DFT results

With DFT-r2SCAN, we obtain for W4FeNiB4 in C2/m (remark: doubtful: it includes the strain energy of another functional's geometry) a ΔH_f of -0.39 eV per atom.